PBEsol + non-self-consistent spin-orbit coupling on rescaled r²SCAN geometries gives a free-standing 0.73 nm thick (100) film of PtAl (P213) (6 atomic layers, both faces Al/Pt-terminated and cut 0.92 Å above the next Al/Pt layer, with 4.2 O atoms/nm² adsorbed in an ordered layer on the top face) a density of states at the Fermi level (per atom of the conductor) of 0.400 states/(eV atom).
LDA on PBEsol geometries gives randomly distributed substitutional F on Ir sites in cubic Ir (Fm-3m) (12.0 defects per 100 lattice sites) (remark: the lattice partly rebuilt itself on relaxing) a density of states at the Fermi level of 0.91 states/(eV atom).
r²SCAN on PBEsol geometries gives randomly placed F atoms on N sites in ZrN (Fm-3m) (2.9 per 100 lattice sites, or 6% of the N sites) a density of states at the Fermi level of 0.32 states/(eV atom).
r2SCAN gives an unsupported (0001) film with a thickness of 0.5 nm, made of trigonal Al3Cu2 (P-3m1) (5 atomic planes, both surfaces ending in Al 0.95 Å above the adjacent Cu plane as cut) a density of states at the Fermi level of 0.442 states/(eV atom).
r2SCAN predicts that an unsupported (100) film with a thickness of 2.93 nm, made of cubic HfN (Fm-3m) (thickness of 13 atomic planes) has a density of states at the Fermi level of 0.289 states/(eV atom).
PBEsol on rescaled r²SCAN geometries predicts that a freestanding nanowire (growth direction [2-1-10], diameter 0.59 nm) of hexagonal NbSi2 (P6222) (9-atom Nb3Si6 repeat unit) (remark: partly reconstructed from the ideal cut; functionals differ widely on its moments) has a density of states at the Fermi level of 0.862 states/(eV atom).
RPBE on rescaled r²SCAN geometries predicts that an unsupported (112) film with a thickness of 0.81 nm, made of tetragonal Pt2Si (I4/mmm) (thickness of 4 atomic planes) has a density of states at the Fermi level of 0.377 states/(eV atom).
r²SCAN on PBEsol geometries predicts that randomly placed Cu atoms on W sites in W (Im-3m) (3.0 per 100 lattice sites) has a density of states at the Fermi level of 0.44 states/(eV atom).
PBEsol on rescaled r²SCAN geometries gives a freestanding nanowire (growth direction [10-10], diameter 1.02 nm) of hexagonal Ti (P63/mmc) (24 atoms/cell) a density of states at the Fermi level of 1.35 states/(eV atom).
LDA on PBEsol geometries gives randomly located silicon vacancy defects (V_Si) in orthorhombic Co2Si (Pnma) (36% Si-site defects, equivalent to 12.0 in every 100 lattice sites, spins initialized ferromagnetically) (remark: any ferromagnetism of this host is weak, and may not be real; the lattice partly rebuilt itself on relaxing; a cell changed shape, which a film might not allow; not fully relaxed) a density of states at the Fermi level of 1.1 states/(eV atom).
PBEsol on rescaled r²SCAN geometries predicts that a freestanding nanowire (growth direction [100], diameter 0.82 nm) of orthorhombic HfSi2 (Cmcm) (12-atom Hf4Si8 repeat unit) (remark: partly reconstructed from the ideal cut) has a density of states at the Fermi level of 0.800 states/(eV atom).
r²SCAN on PBEsol geometries gives randomly distributed substitutional V on Al sites in cubic AlNi (Pm-3m) (6% Al-site defects, equivalent to 2.8 in every 100 lattice sites, spins initialized ferromagnetically) (remark: this functional tends to overestimate metals' moments) a density of states at the Fermi level of 0.42 states/(eV atom).
PBEsol predicts that randomly distributed substitutional Zn on Si sites in orthorhombic Si2Ti (Fddd) (6.2 defects per 100 lattice sites, i.e. 9% of the Si sublattice) has a density of states at the Fermi level of 0.50 states/(eV atom).
PBEsol + non-self-consistent spin-orbit coupling on rescaled r²SCAN geometries predicts that a free-standing 0.65 nm diameter [0001] nanowire of TaSi2 (P6222) (15 atoms per repeat, as Ta5Si10) (remark: partly reconstructed from the ideal cut) has a density of states at the Fermi level of 0.269 states/(eV atom).
r²SCAN on PBEsol geometries gives randomly distributed substitutional Ru on Al sites in tetragonal Al3Ru2 (I4/mmm) (20% Al-site defects, equivalent to 12.0 in every 100 lattice sites, spins initialized ferromagnetically) (remark: a cell changed shape, which a film might not allow; this functional tends to overestimate metals' moments) a density of states at the Fermi level of 0.43 states/(eV atom).
r²SCAN on PBEsol geometries gives randomly distributed substitutional In on Ta sites in cubic Ta (Im-3m) (12.0 defects per 100 lattice sites) a density of states at the Fermi level of 0.92 states/(eV atom).